First-principles data

Task: estimate the PBEsol+D3(BJ) result for Sn4Ge3Si5 (space group No. 8) (at 2 GPa).
Answer: calculated band gap 0.00 eV

Q: What does DFT (PBE) give for WC-type NbN (on the lattice of WN)?
A: The lowest optical phonon at the zone centre (negative if imaginary) is 545.3 cm⁻¹.

Q: What does PBE0@PBE give for LaAlO3 (space group No. 140) (+4.5% shear strain between [110] and [001])?
A: The calculated smallest direct gap is 6.104 eV.
In experiments on unstrained LaAlO3 (perovskite, R-3c), the band gap is 5.6 eV.

Q: What does PBE+D3(BJ) give for GeSSe (space group No. 11)?
A: The energy of formation is -0.24 eV per atom.

Q: What does PET-MAD-S 1.6+D3(BJ) (machine-learned potential) give for BiSbSeTe2 (space group No. 8)?
A: The bulk modulus is 30 GPa.

Q: What does DFT (PBEsol) give for CdHgTe2 (space group P3m1) (at 2 GPa)?
A: The lattice constant a is 4.528 Å, the lattice constant c is 7.431 Å, the density is 7.151 g/cm³, the mean distance to the nearest neighbour is 2.776 Å, the shortest distance from Hg to its first shell of neighbours is 2.780 Å and the longest distance from Hg to its first shell of neighbours is 2.784 Å.

Task: estimate the DFT (PBEsol) result for rhombohedral Th2Co17 (+1.5% uniaxial strain along [11-20]).
Answer: mean transverse strain -0.456 %

Q: What does PBE+D3(BJ) give for HfPtSe4 (space group No. 10) (-1.2% biaxial strain in the (100) plane)?
A: The lattice constant a is 5.956 Å, the lattice constant b is 3.696 Å, the lattice constant c is 6.027 Å, the density is 8.635 g/cm³, the mean distance to the nearest neighbour is 2.571 Å and the shortest distance from Se to its first shell of neighbours is 2.540 Å.

Task: estimate the HSE06@PBE result for Ga4Al2P5Sb (space group No. 8).
Answer: calculated band gap 1.27 eV

Task: estimate the DFT (PBEsol) result for LaAu3SiAl (space group No. 10) (remark: doubtful: it includes the strain energy of another functional's geometry).
Answer: energy of formation -0.58 eV per atom

Task: estimate the DFT (PBEsol) result for Ta2WCrP4 (space group No. 156).
Answer: density 10.47 g/cm³, mean distance to the nearest neighbour 2.425 Å, lattice constant a 3.220 Å, lattice constant c 12.75 Å and mean distance from the Cr site to its 6 nearest neighbours 2.326 Å

Q: What does SevenNet-l3i5 (machine-learned potential) give for half-Heusler VNiAs (space group F-43m) (remark: without LO-TO splitting)?
A: The top optical phonon is 212 cm⁻¹.